Calculated properties

YB₄ (100) (P4/mbm) on a Rh (111) (Fm3̄m) substrate; r2SCAN+rVV10; work of separation 3.48 J m-2; minimum interfacial distance 2.19 Å; contact potential difference Φ(YB₄) − Φ(Rh) -1.43 eV
Zr-terminated CaZrO₃ (010) with a Na (110) overlayer; r2SCAN+rVV10; interfacial distance 1.95 Å
Ba₃V₂O₈ (0001) (R3̄m)/InGaO₃ (0001) (P6₃/mmc) interface; r2SCAN+rVV10 with HSE06 band edges; valence-band offset (Ba₃V₂O₈ minus InGaO₃) 2.96 eV; conduction-band offset (Ba₃V₂O₈ minus InGaO₃) 5.01 eV
Ba₂ZrO₄ (001) (I4/mmm) on an InAs (110) (F4̄3m) substrate; r2SCAN+rVV10; work of separation 0.60 J m-2; minimum interfacial distance 2.15 Å; interface dipole potential -2.58 eV
In₂AsP (110) contacted by Cu; r2SCAN with HSE06 band edges (remark: this method failed a lab check: a barrier's change between two contacts on one III–V crystal; this method failed a lab check: a barrier's change between two nitrides or other such compounds on Si or Ge); n-type SBH -0.14 eV; p-type SBH 0.89 eV
BaSe₃ (101) (P4̄2₁m) on a Bi₂O₃ (101̄) (P2₁/c) substrate; r2SCAN+rVV10; work of separation 0.68 J m-2; minimum interfacial distance 2.66 Å; interface dipole potential 0.37 eV
AlP (001) contacted by Sb; DFT-r2SCAN; interfacial energy γ 0.92 J m-2
Ta₂AlC (0001) (P6₃/mmc) on an In₄Sn₃O₁₂ (001) (P1̄) substrate; r2SCAN+rVV10 with HSE06 band edges (remark: this method failed a lab check: a barrier's change between two metals on one substrate); n-type SBH -0.75 eV; p-type SBH 3.53 eV